{"formula": "Sr2AgCu2V3O12", "sg": "#70", "xc": "r2SCAN+U", "formation energy [eV per atom]": -2.18}